r2SCAN on r2SCAN+rVV10 geometries run on am-SiO₂ with a surface OH concentration of 4.1 per nm², C atom (in a molecule with no bond to the surface; bonded to H, 2 C and Hf; one of 10 alike) of intact adsorbed HfCp2Cl2, adsorbed at a surface density of 0.69 × 10¹⁴ per cm² (remark: one small patch, and a learned potential made the glass; the surface is metastable, as it has a lower form) finished: Bader charge of C (ground state) = -0.08 e, Bader charge of C (with the core hole, counting its charge) = -1.32 e, adsorbate's gain of Bader electrons with the core hole (which overstates the charge transfer) = 0.05, range of the initial-state C 1s shifts over the like atoms (highest less lowest) = 0.15 eV
HSE06 ΔSCF on r2SCAN+rVV10 geometries run on NH₂/H-terminated AlN(101̄0) (one NH₂ on each top-layer Al, one H on each top-layer N), surface N atom (bonded to 3 Al, and to Al of the adsorbate; 1.7 Å below the adsorbate-free surface's top heavy atom) beside the adsorbed product of the step N-H* + AlMe2Cl → N-AlMeCl* + CH4, adsorbed at a surface density of 1.08 × 10¹⁴ per cm² (remark: its lab check passed, but had no case like this; the product may have lower forms) finished: core-level N 1s binding energy (from the vacuum level of the adsorbate-free surface, calibrated to one measured line) = 401.14 eV, core-level N 1s binding-energy shift (relative to the substrate's own line) = 0.20 eV
rev-vdW-DF2 run on O on S's site in free-standing monolayer MoS2 (2H) under 2% biaxial compression (remark: a lower bound, as the guest's own compounds aren't counted; not checked against measurements) finished: formation energy when neutral (Mo-rich, with O from O2 gas) = -2.93 eV, formation energy when neutral (S-rich, with O from O2 gas) = -1.61 eV
DFT-r2SCAN run on an O vacancy near the interface of amorphous Al2O3 on amorphous InGaZn4O7, 1.0 Å into the amorphous InGaZn4O7 from interface 1, at a site bonded to 1 Al + 2 Ga + 1 Zn (remark: one site in one model; shallow levels aren't counted; a lower structure may be missing) finished: stable charge across the gap of amorphous InGaZn4O7 = 2 e
transition-state theory on r2SCAN+rVV10 run on amorphous HfO₂ film surface with an areal OH density of 6.7/nm², reaction [C6H6N]* + HfCp2Cl2 → Cl* + [C6H6N]Hf(C5H5)2Cl (HfCp2Cl2 = dichlorobis(cyclopentadienyl)hafnium) at a full inhibitor layer of aniline (bound by aniline + OH* → C6H6N* + H2O; 4.2 per nm²), less one molecule per cell,, 1.19 nm² surface unit cell, gas-phase pressure of 10 Pa (remark: not checked against measurements; from a constrained structure, not a true saddle; one patch of a glass that a learned potential made; with estimated vibrations) finished: log10 of the net rate per site in s⁻¹, ignoring competing reactions (150 °C) = -16.2, log10 of the net rate per site in s⁻¹, ignoring competing reactions (250 °C) = -13.2, log10 of the net rate per site in s⁻¹, ignoring competing reactions (350 °C) = -11.1
RPBE//rev-vdW-DF2 run on Al(N(CH₃)₂)2Cl adsorbed on a (110)-oriented, aluminum-terminated Al₃Ta substrate (remark: the same calculation in rev-vdW-DF2 missed its lab check on binding energies) finished: harmonic free energy of adsorption at 10 Pa (200 °C) = 0.03 eV, harmonic free energy of adsorption at 10 Pa (300 °C) = 0.36 eV, harmonic free energy of adsorption at 10 Pa (400 °C) = 0.67 eV
B2GP-PLYP-D3(BJ)//ωB97X-D3(BJ) run on the gas-phase dissociative ionization e⁻ + TiMeF2 → TiF2 + CH3⁺ + 2 e⁻ (remark: not checked against measurements) finished: thermochemical threshold energy at 0 K = 12.48 eV
PBEsol ΔSCF on r2SCAN+rVV10 geometries run on monoclinic ZrO₂(1̄11) hydroxylated to 4.5 bridged OH groups/nm², N atom (in C9H17N2O3Zr; bonded to 2 C and Zr, and to Zr of the surface; one of 2 alike) of the adsorbed product of the step O-Zr(C5H5)(NMe2)2* + O3 → O-Zr(NMe2)2(C5H5O3)* (earlier: ZrCp(NMe2)3 binds at O-H and loses NMe2 as HNMe2), adsorbed at a surface density of 0.75 × 10¹⁴ per cm² (remark: not checked against measurements; the product may have lower forms) finished: core-level N 1s binding-energy shift (relative to N bonded to 2 C and Zr in gaseous ZrCp(NMe2)3) = -0.38 eV
r2SCAN+rVV10 run on a rearranged form of amorphous Si3N4 with NH2 and NH, after adsorbing 1.7 HCl per nm², 1.16 nm² cell (remark: a rebuilt layer, which a real surface needn't reach; one patch of a glass that a learned potential made) finished: mean Bader charge before the modification (lifted surface Si bonded to 1 Cl of the added atoms) = 3.19 e, mean Bader charge after the modification (lifted surface Si bonded to 1 Cl of the added atoms) = 3.17 e, mean length of the intact back bonds to N before the modification (lifted surface Si bonded to 1 Cl of the added atoms) = 1.715 Å, mean length of the intact back bonds to N after the modification (lifted surface Si bonded to 1 Cl of the added atoms) = 1.726 Å
rev-vdW-DF2//r2SCAN+rVV10 run on otherwise clean Si(001)-2x1 strained in plane by −1.5%, reaction BH2* → BH* + H* (decomposition of an adsorbed fragment; the group's H moves to a surface Si atom that is three or more bonds from its site, and its B atom bonds to a surface Si atom that is two bonds from its site) at the two atoms of one dimer (Si-BH2 and Si-H), 2.29 nm² supercell (remark: not checked against measurements; a state with two lone dangling bonds may have a lower, spin-polarized form; the initial surface has a lower form; the surface rearranged as it relaxed) finished: reaction energy = -0.55 eV
rev-vdW-DF2//r2SCAN+rVV10 run on Cu(111) (clean surface), reaction C6H13S* + H2 → HexSH + H* at a full inhibitor layer of hexanethiol (bound by HexSH → C6H13S* + ½ H2; 6.1 per nm²), surface cell area 1.48 nm² (remark: r2SCAN+rVV10 missed its lab check on layers' densities and losses) finished: reaction energy (from the separated reactants to the adsorbed products) = 0.46 eV, reaction energy (from the separated reactants to the separated products) = 1.64 eV, desorption energy of the gaseous product = 1.17 eV
LAK on r2SCAN geometries run on a-InGaZnO (In:Ga:Zn = 4:1:1), In atom (bonded to 6 O; to 5 O without the defect; 3.50 Å from the defect) at an O vacancy holding one H (charge +1; as H on metal; the missing O was bonded to 4 In; nearest metals In at 2.0 Å, In at 2.1 Å, In at 2.2 Å, In at 2.8 Å and In at 3.7 Å) (remark: such values missed their lab check, which had only other elements; a learned potential made the glass) finished: quadrupole coupling C_Q of ¹¹⁵In = -209 MHz
transition-state theory on ωB97M-V//r2SCAN+rVV10 run on amorphous Ta2O5 with 4.7 OH per nm², reaction Ru(acac)2(CO)2 → Ru(acac)(CO)2* + acac* (Ru(acac)2(CO)2 = bis(acetylacetonato)dicarbonylruthenium), 1.27 nm² cell, gas at 10 Pa (remark: r2SCAN+rVV10 missed its lab check on sticking probabilities; crowded by its periodic images; from a constrained structure, not a true saddle; one patch of a glass that a learned potential made; the slab has a lower form; with estimated vibrations) finished: log10 of the rate constant of the reaction from the adsorbed state in s⁻¹ (250 °C) = -7.7
RPBE//rev-vdW-DF2 run on SiCl₂F on Co/Si-terminated CoSi(100) (remark: the same calculation in rev-vdW-DF2 missed its lab check) finished: formation energy (against HF(g), SiH4(g), HCl(g) and H2(g)) = -3.10 eV
ωB97M-V//PBE0-D3(BJ) run on gas-phase reaction SnH3(NiPr2) → SnH4 + iPrN=CMe2 (remark: not checked against measurements) finished: activation enthalpy at 298 K (one step) = 238.9 kJ/mol, Gibbs energy of activation at 298 K and 1 bar (one step) = 240 kJ/mol, Gibbs energy of activation at 500 K and 1 bar (one step) = 240 kJ/mol, Gibbs energy of activation at 700 K and 1 bar (one step) = 239 kJ/mol
PBE0-D3(BJ)//ωB97X-D3(BJ) run on gas-phase insertion reaction of SiH₂ with Ti(CH₃)Cl₃ giving Ti(SiH₂CH₃)Cl₃ (remark: the same calculation in ωB97M-V missed its lab check on activation energies) finished: activation enthalpy at 298 K (from separated reactants, singlet path) = -11.1 kJ/mol